First-principles data

Compound	Symmetry	Method	Formation energy per atom [eV/atom]
NaCa₆TiSi₄O₁₆(O₂)	P-1, triclinic	r²SCAN	-3.05
Al₂Te₂O₇	C2/c, monoclinic	r²SCAN	-2.00
VPd₃Pt	Cmcm, orthorhombic	r²SCAN	-0.31
Ba₂Ag₄Sn₃Sb	P-4m2, tetragonal	r²SCAN	-0.43
Rb₂WBr₄F₂	C2/m, monoclinic	r2SCAN+U+rVV10	-1.84
Ta₂NbGa	P4/mmm, tetragonal	r²SCAN	-0.19
Pb₂NiPuO₈	Cmmm, orthorhombic	r2SCAN+U	-1.60
Ca₆RhPd₅	Cmmm, orthorhombic	r²SCAN	-0.59
CsTlPbBr6	P312	r2SCAN+rVV10	-1.04
Sc₃CO₂	Immm, orthorhombic	r²SCAN	-2.56
ScCoGa5	P4/mmm	r²SCAN	-0.44
Cs₂AcUS₄	P2/m, monoclinic	r2SCAN+rVV10	-1.96
Y₆ScZn₂	C2/m, monoclinic	r²SCAN	-0.12
Li2TlCrBr6	R3	r2SCAN+U+rVV10	-1.22
Mn₃Pd₃Au₂	Pmmm, orthorhombic	r²SCAN	-0.43
Sr2MnMoO6	C2/c	r2SCAN+U	-2.65